Calculated properties

4H-SiC:S (P63mc, 1.56% of Si sites, [S] = 7.6×10²⁰ cm⁻³), neutral charge state, periodic dopant images, hexagonal site coordinated by 4 C, cell held at the pristine r2SCAN lattice, point symmetry m (Cs), SOC neglected by LAK on r2SCAN geometries (remark: not checked against measurements; another form is close in energy, and other methods may prefer it) => doping-induced shift of the fourth-lowest level in the CB-edge splitting 0.534 eV, weight in the spectral function of the fourth-lowest split conduction-band-edge level 7 %
4H-SiC:Te (P63mc, 0.781% of C sites, [Te] = 3.8×10²⁰ cm⁻³), neutral charge state, periodic dopant images, hexagonal site coordinated by 4 Si, cell held at the pristine r2SCAN lattice, point symmetry m (Cs), SOC neglected by LAK on r2SCAN geometries (remark: not checked against measurements; another form is close in energy, and other methods may prefer it) => doping-induced shift of the fourth-lowest level in the CB-edge splitting 0.158 eV, weight in the spectral function of the fourth-lowest split conduction-band-edge level 8 %